First-principles data

crystal & case & functional & remark & result \\
\hline
the first transition state in the aqueous cleavage of the Ge-Sn bond of GeF3-SnH3 (a cluster model of GeSn) by HF2⁻ & 3 further explicit waters, etchant at 1 mol/L, associative path; at this point: Ge-F forms and H transfer & ωB97M-V/SMD//B3LYP-D4 & - & Wiberg bond index of the Ge–Sn bond to the leaving group 0.84; IAO net charge q(Ge) of the central atom 1.35 e; intrinsic atomic orbital (IAO) charge of the departing tin 0.65 e; Wiberg index of the developing Ge···F bond 0.16 \\
first intermediate for Ge-Sn bond breaking with aqueous HF$_2$⁻ as the etching species (GeSn represented by the GeF$_3$-SnH$_3$ cluster) & 3 further explicit waters, etchant at 1 mol/L, associative path; at this point: adduct & ωB97M-V/SMD//B3LYP-D4 & - & Wiberg bond index of the Ge–Sn bond to the leaving group 0.86; IAO net charge q(Ge) of the central atom 1.38 e; intrinsic atomic orbital (IAO) charge of the departing tin 0.58 e \\
transition state in the aqueous oxidation of the Ge-Sn bond of GeH2(OH)-SnH3 (a cluster model of GeSn) by H2O2 & 3 further explicit waters, etchant at 1 mol/L, one-step oxidation; at this point: Ge-O forms, Sn-O forms, Ge-Sn breaks, O-O breaks and 2 H transfers & ωB97M-V/SMD//B3LYP-D4 & probably too high, as this functional overestimates saddles with a long O-O bond & Wiberg bond index of the Ge–Sn bond to the leaving group 0.63; IAO net charge q(Ge) of the central atom 0.72 e; intrinsic atomic orbital (IAO) charge of the departing tin 0.64 e; Wiberg index of the developing Ge···O bond 0.29 \\
first transition structure for hydrolytic scission of the Ge-Sn bond of GeH$_2$(OH)-SnH$_3$, a molecular model of GeSn, in water & 3 further explicit waters, in pure water, direct path with no adduct; at this point: Ge-O forms and Ge-Sn breaks & ωB97M-V/SMD//B3LYP-D4 & - & Wiberg bond index of the Ge–Sn bond to the leaving group 0.05; IAO net charge q(Ge) of the central atom 1.19 e; intrinsic atomic orbital (IAO) charge of the departing tin -0.22 e; Wiberg index of the developing Ge···O bond 0.62 \\